Calculated properties

Q: What does PBE0-D3(BJ) give for the gas-phase reaction GeH3(vinyl) → GeH4 + C2H2 (remark: not checked against measurements)?
A: The reaction enthalpy at 298 K is 178.0 kJ mol⁻¹ and the reaction entropy at 298 K and 1 bar is 118 J/(mol K).

Task: estimate the rev-vdW-DF2//PBE0-D3(BJ) result for the gas-phase reaction Pt(CH3)3Cp → Pt(CH3)3 + Cp (remark: not checked against measurements).
Answer: reaction enthalpy at 298 K 284.5 kJ mol⁻¹

Task: estimate the CCSD(T)//PBE0-D3(BJ) result for the gas-phase reaction As(OiPr)3 → As(OH)(OiPr)2 + propene (remark: not checked against measurements).
Answer: reaction enthalpy at 298 K 60.1 kJ mol⁻¹

Task: estimate the PBE0-D3(BJ) result for the gas-phase reaction Pt(hfac)2 + H2O → Pt(OH)(hfac) + Hhfac (hfac: hexafluoroacetylacetonato) (remark: not checked against measurements).
Answer: reaction enthalpy at 298 K 213.8 kJ mol⁻¹ and reaction entropy at 298 K and 1 bar 85 J/(mol K)

Q: What does r2SCAN-D4//ωB97X-D3(BJ) give for WO$_2$Cl$_2$ + NH$_3$ → W(NH$_2$O)(OH)Cl$_2$ (addition, gas phase) (remark: not checked against measurements; strong spin-orbit coupling is left out)?
A: The enthalpy of reaction at 298 K is 296.9 kJ mol⁻¹.

Task: estimate the ωB97M(2)//PBE0-D3(BJ) result for the gas-phase reaction Ru(chd)(CO)3 → Ru(CO)3 + chd (chd: 1,3-cyclohexadiene) (remark: not checked against measurements).
Answer: reaction enthalpy at 298 K 304.5 kJ mol⁻¹

Task: estimate the PBE0-D3(BJ)//ωB97X-D3(BJ) result for the gas-phase reaction H2O + cyclo[OSiH2OSiH2] → HOSiH2OSiH2OH (second reactant: a molecular model of a siloxane ring of two Si; surface modeled: silica) (remark: not checked against measurements).
Answer: enthalpy of reaction at 298 K -121.8 kJ mol⁻¹

Q: What does RPBE//PBE0-D3(BJ) give for the gas-phase reaction O2 → 2 O (remark: not checked against measurements)?
A: The reaction enthalpy at 298 K is 549.2 kJ mol⁻¹.

Task: estimate the PBE0-D3(BJ) result for the gas-phase reaction YMe3 + H2O → YMe2(OH) + CH4 (remark: not checked against measurements).
Answer: reaction enthalpy at 298 K -192.8 kJ mol⁻¹ and reaction entropy at 298 K and 1 bar -1 J/(mol K)

Q: What does PBE0-D3(BJ) give for the gas-phase reaction N(CH3)3 → N(CH3)2 + CH3?
A: The reaction enthalpy at 298 K is 315.8 kJ mol⁻¹ and the reaction entropy at 298 K and 1 bar is 186 J/(mol K).

Task: estimate the PBE0-D3(BJ) result for the gas-phase reaction NbCp(CO)4 → NbCp(CO)3 + CO (remark: not checked against measurements; a ground state's spin is unsure).
Answer: reaction enthalpy at 298 K 204.3 kJ mol⁻¹ and reaction entropy at 298 K and 1 bar 207 J/(mol K)

Task: estimate the optB88-vdW//PBE0-D3(BJ) result for the gas-phase reaction Si(CH3)3(OC(CH3)(CHC(CH3)(O))) → Si(CH3)(OC(CH3)(CHC(CH3)(O))) + C2H6 (remark: not checked against measurements).
Answer: reaction enthalpy at 298 K 125.3 kJ mol⁻¹

Task: estimate the RPBE//PBE0-D3(BJ) result for the gas-phase reaction Al(CH3CH(CH3)O)Cl2 → Al(CH3CH(CH2)O)Cl + HCl (remark: not checked against measurements).
Answer: reaction enthalpy at 298 K 210.3 kJ mol⁻¹

Task: estimate the PW6B95-D3(BJ)//ωB97X-D3(BJ) result for the gas-phase ligand exchange WCl6 + AlH(CH3)2 → WHCl5 + Al(CH3)2Cl (remark: not checked against measurements).
Answer: enthalpy of reaction at 298 K -85.3 kJ mol⁻¹

Q: What does PBE0-D3(BJ) give for the gas-phase reaction Sn(tBu)(NMe2)3 → SnH(tBu)(NMe2)2 + MeN=CH2 (remark: not checked against measurements)?
A: The reaction enthalpy at 298 K is 105.2 kJ mol⁻¹ and the reaction entropy at 298 K and 1 bar is 179 J/(mol K).

Task: estimate the ωB97M-V//ωB97X-D3(BJ) result for the gas-phase reaction Si(CH3)3(N(CH3)2) + Si(OOH)(OSiH3)3 → Si(CH3)3(OOSi(OSiH3)3) + HN(CH3)2 (second reactant: a molecular model of a hydroperoxide; surface modeled: silica) (remark: not checked against measurements).
Answer: enthalpy of reaction at 298 K -61.4 kJ mol⁻¹, ΔG$_{rxn}$ (100 °C, 1 bar) -51.7 kJ mol⁻¹, ΔG$_{rxn}$ (200 °C, 1 bar) -48.7 kJ mol⁻¹, ΔG$_{rxn}$ (300 °C, 1 bar) -45.6 kJ mol⁻¹ and ΔG$_{rxn}$ (400 °C, 1 bar) -42.5 kJ mol⁻¹

Q: What does PBE0-D3(BJ) give for the gas-phase reaction Mg(NEt2)2 + H2O → Mg(NEt2)(OH) + HNEt2 (remark: not checked against measurements)?
A: The reaction enthalpy at 298 K is -49.1 kJ mol⁻¹ and the reaction entropy at 298 K and 1 bar is 46 J/(mol K).

Task: estimate the PBE0-D3(BJ) result for the gas-phase reaction SiBr2(CH3)2 → SiBr2CH3 + CH3 (remark: not checked against measurements).
Answer: reaction enthalpy at 298 K 367.9 kJ mol⁻¹ and reaction entropy at 298 K and 1 bar 171 J/(mol K)

Q: What does RPBE//PBE0-D3(BJ) give for the gas-phase reaction W((CH3)3CN)2(N(CH3)2)2 → W(CH3C(CH3)N)((CH3)3CN)(N(CH3)2)2 + CH3 (remark: not checked against measurements)?
A: The reaction enthalpy at 298 K is 231.9 kJ mol⁻¹.

Q: What does ωB97M-V//PBE0-D3(BJ) give for the gas-phase reaction NbF5 + SiH4 → NbHF4 + SiH3F (remark: not checked against measurements)?
A: The reaction enthalpy at 298 K is 41.4 kJ mol⁻¹, the Gibbs free energy of reaction at 298 K and 1 bar is 34 kJ mol⁻¹, the Gibbs free energy of reaction at 500 K and 1 bar is 29 kJ mol⁻¹ and the Gibbs free energy of reaction at 700 K and 1 bar is 25 kJ mol⁻¹.

Task: estimate the r2SCAN-D4//PBE0-D3(BJ) result for the gas-phase reaction WOCl2 → WOCl + Cl (remark: a ground state's spin is unsure).
Answer: reaction enthalpy at 298 K 456.9 kJ mol⁻¹

Task: estimate the RPBE//PBE0-D3(BJ) result for the gas-phase reaction cyclo[CH(CH3)CH2CH2CH2CH2] → cyclo[C(CH3)CH2CH2CH2CH2] + H (remark: not checked against measurements).
Answer: reaction enthalpy at 298 K 356.6 kJ mol⁻¹

Q: What does ωB97M-V//ωB97X-D3(BJ) give for the formation of W(SiH$_2$F)F$_5$ from WF$_6$ and SiH$_2$ via gas-phase insertion (remark: this method missed its lab check on transition metals' reaction enthalpies)?
A: The enthalpy of reaction at 298 K is -191.4 kJ mol⁻¹, the ΔG$_{rxn}$ (100 °C, 1 bar) is -142.4 kJ mol⁻¹, the ΔG$_{rxn}$ (200 °C, 1 bar) is -128.6 kJ mol⁻¹, the ΔG$_{rxn}$ (300 °C, 1 bar) is -114.7 kJ mol⁻¹ and the ΔG$_{rxn}$ (400 °C, 1 bar) is -100.8 kJ mol⁻¹.

Task: estimate the ωB97M-V//PBE0-D3(BJ) result for the gas-phase reaction Ba(OtBu)2 → Ba(OH)(OtBu) + Me2C=CH2 (remark: not checked against measurements).
Answer: reaction enthalpy at 298 K 63.5 kJ mol⁻¹, Gibbs free energy of reaction at 298 K and 1 bar 12 kJ mol⁻¹, Gibbs free energy of reaction at 500 K and 1 bar -26 kJ mol⁻¹ and Gibbs free energy of reaction at 700 K and 1 bar -64 kJ mol⁻¹

Task: estimate the r2SCAN-D4//PBE0-D3(BJ) result for the gas-phase reaction Al(CH2CHCH2)Cl2 → Al(CH2CHCH)Cl + HCl (remark: not checked against measurements).
Answer: reaction enthalpy at 298 K 249.6 kJ mol⁻¹

Task: estimate the PW6B95-D3(BJ)//ωB97X-D3(BJ) result for the gas-phase reaction MoOF4 + Si(OH)3(Si(OH)3) → MoO(Si(OH)3)F3 + SiF(OH)3 (second reactant: a molecular model of an oxygen vacancy, which is an Si-Si bond; surface modeled: silica) (remark: not checked against measurements).
Answer: enthalpy of reaction at 298 K -90.9 kJ mol⁻¹

Task: estimate the ωB97M-V//PBE0-D3(BJ) result for the gas-phase reaction W(CH3)6 → W(CH3)5 + CH3.
Answer: reaction enthalpy at 298 K 152.8 kJ mol⁻¹

Q: What does CCSD(T)//PBE0-D3(BJ) give for the gas-phase reaction Sc(MeCp)3 + H2O → Sc(MeCp)2(OH) + MeCpH (remark: not checked against measurements)?
A: The reaction enthalpy at 298 K is -40.9 kJ mol⁻¹.

Task: estimate the ωB97M(2)//PBE0-D3(BJ) result for the gas-phase reaction VI4 + NH3 → VI3(NH2) + HI (remark: not checked against measurements).
Answer: reaction enthalpy at 298 K 61.2 kJ mol⁻¹

Q: What does CCSD(T)//PBE0-D3(BJ) give for the gas-phase reaction MoHCl3 → MoCl2 + HCl (remark: not checked against measurements)?
A: The reaction enthalpy at 298 K is 190.9 kJ mol⁻¹.

Q: What does r2SCAN+rVV10//PBE0-D3(BJ) give for the gas-phase reaction Ti(CH3)Cl3 → Ti(CH3)Cl2 + Cl (remark: not checked against measurements)?
A: The reaction enthalpy at 298 K is 438.4 kJ mol⁻¹.

Q: What does ωB97M-V//ωB97X-D3(BJ) give for IrH(PF$_3$)$_3$ + H$_2$ → IrH$_3$(PF$_3$)$_3$ (gas phase, oxidative addition) (remark: this method missed its lab check on transition metals' reaction enthalpies)?
A: The enthalpy of reaction at 298 K is -126.9 kJ mol⁻¹, the ΔG$_{rxn}$ (100 °C, 1 bar) is -76.7 kJ mol⁻¹, the ΔG$_{rxn}$ (200 °C, 1 bar) is -62.9 kJ mol⁻¹, the ΔG$_{rxn}$ (300 °C, 1 bar) is -49.0 kJ mol⁻¹ and the ΔG$_{rxn}$ (400 °C, 1 bar) is -35.0 kJ mol⁻¹.